{"formula": "tetragonal barium palladium gallium antimonide (BaPd₂GaSb)", "sg": "No. 129", "case": "(100) face, 9.3 Å thick film", "xc": "PET-OMAD-S (machine-learned potential)", "surface energy per unit area [J/m²]": 0.71}
{"formula": "Na5InS4", "sg": "P21/m", "xc": "PET-MAD-S 1.6 (machine-learned potential)", "average volume per atom [A^3/atom]": 23.2}
{"formula": "monoclinic hafnium titanium nitride (Hf₂TiN₂)", "sg": "No. 12", "case": "(001) face, 11.3 Å thick film", "xc": "HSE06 hybrid DFT", "calculated band-gap energy [eV]": 0.00}
{"formula": "rhombohedral tin selenide (Sn₃Se₄)", "sg": "No. 166", "case": "isolated sheet, number of layers: 2", "xc": "rVV10", "cleaving energy [J/m²]": 0.46}
{"formula": "tetragonal lithium mercury thallium sulfide (LiHg₂TlS₄)", "sg": "No. 121", "case": "Au_{Hg}, 1/8 substitution", "xc": "r2SCAN meta-GGA", "remark": "doubtful", "total spin magnetic moment of the cell [μ_B]": 0.333, "maximum site-projected spin moment [μ_B]": 0.090}
{"formula": "nickel oxide (NiO₂)", "case": "S_{O} in a sheet, 1/24 substitution", "xc": "HSE06 hybrid DFT", "remark": "doubtful", "VBM depth below vacuum [eV]": 9.06}
{"formula": "cubic CuH₃NCl", "sg": "No. 199", "case": "Va_{Cl}⁰, relative to the pure elements, supercell of 48 atoms", "xc": "mBEEF", "remark": "doubtful: it includes the strain energy of another functional's geometry", "E_form [eV]": 3.85}
{"formula": "RbAuTe", "sg": "P63/mmc", "case": "(11-20) surface, 4.7 Å film", "xc": "DFT (PBEsol)", "VBM depth below vacuum [eV]": 3.60}
{"formula": "Mg3La3Pt2Pd", "sg": "P-62m", "xc": "DFT (PBEsol)", "density of states within about 0.2 eV of the Fermi energy [states/eV per atom]": 0.724, "Hill shear modulus [GPa]": 27.55, "Young's modulus (Voigt–Reuss–Hill average) [GPa]": 73.66, "elastic constant C11 [GPa]": 103.1, "elastic constant C12 [GPa]": 51.60, "elastic constant C13 [GPa]": 65.47}
{"formula": "Cu3Si", "sg": "Pm-3m", "case": "(111) surface, 8.3 Å film", "xc": "HSE06 hybrid DFT", "remark": "doubtful: it includes the strain energy of another functional's geometry", "surface energy per unit area [J/m²]": 1.09}
{"formula": "BaMg2AgZn", "sg": "I4mm", "case": "Au substituting for Ag, 1 in 9", "xc": "DFT (PBEsol)", "density of states within about 0.4 eV of the Fermi energy [states/eV per atom]": 0.664}
{"formula": "hexagonal Ca₂Cu₂AsSb", "sg": "No. 187", "case": "Va_{Cu}⁰ (next to 3 As), supercell of 24 atoms", "xc": "r2SCAN+SOC", "density of states within about 0.4 eV of the Fermi energy [states/eV per atom]": 0.145}
{"formula": "(110) tetragonal Ir-Cu-Al compound Ir₅CuAl₄ surface", "sg": "No. 123", "case": "6.3 Å thick film", "xc": "DFT (PBEsol)", "calculated band-gap energy [eV]": 0.00}
{"formula": "alpha-ZrI₂", "sg": "No. 11", "case": "isolated sheet, number of layers: 2", "xc": "r2SCAN+D3(BJ)", "directional harmonic mean hole mass ⟨1/mh*⟩⁻¹ [m_e]": 0.968}
{"formula": "trigonal Ba-Y-Pd-Ga compound BaYPd₂Ga₂", "sg": "No. 164", "xc": "HSE06 hybrid DFT", "remark": "doubtful: it includes the strain energy of another functional's geometry", "formation enthalpy [eV/atom]": -0.85}
{"formula": "stannite-type Ag₂ZnSnS₄", "case": "Nb_{Ag}, 1/10 substitution", "xc": "r2SCAN+D3(BJ)", "remark": "doubtful", "substitutional energy [eV]": 0.63}
{"formula": "orthorhombic Ti₄BN₂", "sg": "No. 63", "case": "Va_{N}⁰, relative to the pure elements, supercell of 42 atoms", "xc": "r2SCAN meta-GGA", "E_form [eV]": 4.43}
{"formula": "rhombohedral iron aluminum germanide (Fe₃AlGe)", "sg": "No. 166", "case": "(101̄1) face, 8.4 Å thick film", "xc": "HSE06 hybrid DFT", "remark": "doubtful", "work function φ [eV]": 4.33}
{"formula": "Fe4Co", "sg": "Fmmm", "xc": "PBEsol+DMFT", "largest screened d-shell local moment in the paramagnetic phase [μ_B]": 1.812, "largest equal-time local magnetic moment of any d shell [μ_B]": 2.362}
{"formula": "monoclinic gallium niobium oxide (GaNbO₄)", "sg": "No. 13", "xc": "DFT (PBEsol)", "formation enthalpy [eV/atom]": -2.39}
{"formula": "trigonal Ag-Al compound AgAl₅", "sg": "No. 156", "case": "Cd_{Al} (site 6 of 10), 1/40 substitution", "xc": "DFT (PBEsol)", "substitutional energy [eV]": 0.56}
{"formula": "In3GaP2Sb2", "sg": "P3m1", "case": "Sn substituting for In (next to 3 P and 1 Sb), 16.7% Sn", "xc": "PBE0", "remark": "doubtful", "total spin magnetic moment of the cell [μ_B]": 0.375, "maximum site-projected spin moment [μ_B]": 0.110}
{"formula": "orthorhombic Sc₅AsSe₄", "sg": "No. 71", "case": "Va_{Se}⁰ (site 1 of 2), relative to the pure elements, supercell of 30 atoms", "xc": "r2SCAN+D3(BJ)-ATM+SOC", "remark": "doubtful: it includes the strain energy of another functional's geometry", "E_form [eV]": 4.32}
{"formula": "tetragonal V-W-Ru compound VWRu", "sg": "No. 129", "xc": "PET-OMat-S (machine-learned potential)", "remark": "without LO-TO splitting", "highest Γ-point phonon frequency [cm⁻¹]": 273}
{"formula": "fluorite PuO₂", "xc": "HSE06 hybrid DFT", "remark": "doubtful", "spin polarisation in the vicinity of the Fermi level [%]": 100}
{"formula": "tetragonal barium cobalt rhodium germanide (BaCoRhGe₂)", "sg": "No. 119", "xc": "DFT (PBEsol)", "average volume per atom [A^3/atom]": 19.9}
{"formula": "(110) tetragonal Ca-La-Y compound Ca₂LaY surface", "sg": "No. 99", "case": "10.5 Å thick film", "xc": "DFT (PBEsol)", "work function φ [eV]": 2.84}
{"formula": "Nb6Mo5Cu", "sg": "Immm", "case": "(001) surface, 13.5 Å film", "xc": "DFT (PBEsol)", "surface energy per unit area [J/m²]": 2.92}
{"formula": "rock-salt InAs", "case": "Si_{In}, dopant: Si, 6.25%", "xc": "HSE06 hybrid DFT", "remark": "doubtful: the k-mesh, or the interpolation on it, may be too coarse", "density of states within about 0.4 eV of the Fermi energy [states/eV per atom]": 0.445}
{"formula": "trigonal lithium barium indium chloride (LiBaInCl₆)", "sg": "No. 149", "case": "(112̄0) face, 13.1 Å thick film", "xc": "r2SCAN meta-GGA", "VBM depth below vacuum [eV]": 7.50}
{"formula": "(101̄0) trigonal La-Au-Ag compound La₄Au₂Ag₃ surface", "sg": "No. 164", "case": "8.8 Å thick film", "xc": "r2SCAN meta-GGA", "surface energy per unit area [J/m²]": 0.93}
{"formula": "monoclinic AuAlSeS", "sg": "No. 8", "xc": "DFT-LDA", "remark": "doubtful", "directional harmonic mean hole mass ⟨1/mh*⟩⁻¹ [m_e]": 0.549}